{"compound": "monoclinic Ca3Cd2Sb4", "space_group": "C2/m", "method": "r²SCAN", "volume [Å³/atom]": 28.9}